{"compound": "strontium gallium tantalate", "space_group": "I4/m", "method": "a calculation of effective masses (r2SCAN on HSE06's structure, without spin-orbit coupling)", "average hole effective mass [m_0]": 1.86, "electron effective mass for density of states calculations [m_0]": 3.24, "m*_e along the lightest axis [m_0]": 1.09, "electron effective mass in the heaviest direction [m_0]": 2.03, "splitting between the lowest and next conduction bands at the conduction band minimum [eV]": 0.00, "m*_DOS,h [m_0]": 6.54}
{"compound": "Na₃AgS₂", "space_group": "Ibam", "method": "r2SCAN+rVV10, averaged at 300 K", "average hole effective mass [m_0]": 1.50}
{"compound": "Ga₂GeI₈", "space_group": "C2/m", "method": "r2SCAN, averaged at 300 K", "average hole effective mass [m_0]": 1.46}
{"compound": "GaAlHfS₅", "space_group": "P3̄m1", "method": "r2SCAN+rVV10, averaged at 300 K", "average hole effective mass [m_0]": 0.54}
{"compound": "CrI3", "space_group": "P63/mcm", "method": "r2SCAN+rVV10, averaged at 300 K", "average hole effective mass [m_0]": 1.21}
{"compound": "2H-copper scandium oxide", "method": "r2SCAN, averaged at 300 K", "average hole effective mass [m_0]": 3.23}
{"compound": "Cd₇In₂Te₁₀", "space_group": "C2", "method": "r2SCAN+rVV10, averaged at 300 K", "average hole effective mass [m_0]": 0.84}
{"compound": "Ag₃TeI", "space_group": "Pmmn", "method": "r2SCAN+rVV10, averaged at 300 K", "average hole effective mass [m_0]": 0.54}
{"compound": "bismuth arsenate", "space_group": "I4₁/amd", "method": "r2SCAN, averaged at 300 K", "average hole effective mass [m_0]": 0.95}
{"compound": "GeBr·H₂O", "space_group": "Cm", "method": "r2SCAN+rVV10, averaged at 300 K", "average hole effective mass [m_0]": 0.73}
{"compound": "alpha-titanium nitride bromide", "method": "r2SCAN+rVV10, averaged at 300 K", "average hole effective mass [m_0]": 0.40}
{"compound": "HfSb2S5", "space_group": "C2/m", "method": "r2SCAN+rVV10, averaged at 300 K", "average hole effective mass [m_0]": 1.11}
{"compound": "CuInGe₂P₄", "space_group": "I4̄", "method": "a calculation of effective masses (r2SCAN on HSE06's structure, without spin-orbit coupling)", "average hole effective mass [m_0]": 0.38, "electron effective mass for density of states calculations [m_0]": 0.40, "m*_e along the lightest axis [m_0]": 0.24, "electron effective mass in the heaviest direction [m_0]": 0.26, "splitting between the lowest and next conduction bands at the conduction band minimum [eV]": 0.15, "m*_DOS,h [m_0]": 0.42}
{"compound": "Cd₄AlPS₄", "space_group": "I4̄", "method": "r2SCAN, averaged at 300 K", "average hole effective mass [m_0]": 1.77}
{"compound": "KCaI3", "space_group": "Pnma", "method": "r2SCAN+rVV10, averaged at 300 K", "average hole effective mass [m_0]": 2.08}
{"compound": "HfSeS", "space_group": "P3m1", "method": "r2SCAN+D4, averaged at 300 K", "average hole effective mass [m_0]": 0.40}
{"compound": "Ca₂BiAlO₆", "space_group": "R3̄", "method": "a calculation of effective masses (r2SCAN on HSE06's structure, without spin-orbit coupling)", "average hole effective mass [m_0]": 2.14, "electron effective mass for density of states calculations [m_0]": 0.64, "m*_e along the lightest axis [m_0]": 0.53, "electron effective mass in the heaviest direction [m_0]": 0.75, "splitting between the lowest and next conduction bands at the conduction band minimum [eV]": 3.85, "m*_DOS,h [m_0]": 5.11}
{"compound": "AuBr", "space_group": "P42/ncm", "method": "r2SCAN, averaged at 300 K", "average hole effective mass [m_0]": 0.66}
{"compound": "KNbSe2", "space_group": "P63/mmc", "method": "a calculation of effective masses (r2SCAN on HSE06's structure, without spin-orbit coupling)", "average hole effective mass [m_0]": 0.61, "electron effective mass for density of states calculations [m_0]": 3.43, "m*_e along the lightest axis [m_0]": 0.54, "electron effective mass in the heaviest direction [m_0]": 1.19, "splitting between the lowest and next conduction bands at the conduction band minimum [eV]": 0.59, "m*_DOS,h [m_0]": 0.63}
{"compound": "HgZn₂Se₂Br₂", "space_group": "P4̄m2", "method": "r2SCAN+rVV10, averaged at 300 K", "average hole effective mass [m_0]": 0.92}
{"compound": "Rb₃Sb₂Br₉", "space_group": "P3̄m1", "method": "r2SCAN+rVV10, averaged at 300 K", "average hole effective mass [m_0]": 0.85}
{"compound": "yttrium oxytelluride", "space_group": "I4/mmm", "method": "r2SCAN+rVV10, averaged at 300 K", "average hole effective mass [m_0]": 0.46}
{"compound": "NaSnN", "space_group": "P6₃mc", "method": "r2SCAN, averaged at 300 K", "average hole effective mass [m_0]": 1.22}
{"compound": "SrCu₂O₂", "space_group": "I4₁/amd", "method": "r2SCAN+rVV10, averaged at 300 K", "average hole effective mass [m_0]": 1.72}
{"compound": "tetragonal thallium perrhenate", "method": "r2SCAN, averaged at 300 K", "average hole effective mass [m_0]": 1.60}
{"compound": "monoclinic copper germanium sulfide", "method": "r2SCAN+rVV10, averaged at 300 K", "average hole effective mass [m_0]": 0.64}
{"compound": "CdSb₂S₃I₂", "space_group": "C2/m", "method": "r2SCAN+rVV10, averaged at 300 K", "average hole effective mass [m_0]": 0.78}
{"compound": "Nb₃TeI₇", "space_group": "P3m1", "method": "r2SCAN+rVV10, averaged at 300 K", "average hole effective mass [m_0]": 4.50}
{"compound": "CuZnSn₃P₅", "space_group": "C2", "method": "r2SCAN+rVV10, averaged at 300 K", "average hole effective mass [m_0]": 0.32}
{"compound": "BiCr3Se6", "space_group": "C2/m", "method": "r2SCAN+rVV10, averaged at 300 K", "average hole effective mass [m_0]": 0.46}
{"compound": "YAl₃C₃", "space_group": "R3m", "method": "r2SCAN+rVV10, averaged at 300 K", "average hole effective mass [m_0]": 0.66}
{"compound": "zinc phosphorus triselenide", "space_group": "R3̄", "method": "a calculation of effective masses (r2SCAN on HSE06+D3's structure, without spin-orbit coupling)", "average hole effective mass [m_0]": 0.70, "electron effective mass for density of states calculations [m_0]": 0.26, "m*_e along the lightest axis [m_0]": 0.16, "electron effective mass in the heaviest direction [m_0]": 0.80, "splitting between the lowest and next conduction bands at the conduction band minimum [eV]": 0.82, "m*_DOS,h [m_0]": 3.29}